DFT results

Hf2CrB6 (P6/mmm) by PBEsol -> incompressibility 254 GPa
ordered Hg0.4Mg0.6S0.2Te0.4Se0.4 (Pm, monoclinic) by MACE-MPA-0 (machine-learned potential) -> incompressibility 37 GPa
Pd4AsN7 (R3, rhombohedral) by PET-MAD-S 1.6 (machine-learned potential) -> incompressibility 93 GPa
Rb10CuAuO4Te2 (I4/mmm) by MACE-MPA-0 (machine-learned potential) -> incompressibility 20 GPa
BaAl2O4 (barium aluminum oxide) (C2, monoclinic) by r2SCAN (remark: doubtful: the cell is unstable against strain in DFT) -> incompressibility 95 GPa
MgHgZnTe3 (Cm) by SevenNet-0 (machine-learned potential) -> incompressibility 37 GPa
Ag2AuGaF6 (C2/m) by SevenNet-l3i5 (machine-learned potential) -> incompressibility 42 GPa
ordered Mg0.5Zn0.5GaAlO4 (Imm2, orthorhombic) by MACE-MPA-0 (machine-learned potential) -> incompressibility 175 GPa